We ran DFT (r2SCAN) on Mg substituting for Si at the Σ11 (113)[1-10] symmetric tilt grain boundary in fluorite CoSi2 (2.13 solute atoms per nm²) and found that its shortest Mg-Co contact is 2.50 Å, its shortest Mg-Si contact is 2.64 Å, its net Bader charge of the Mg solute atom is 1.59 e and its GB expansion along the plane normal, referenced to the clean GB is 0.12 Å.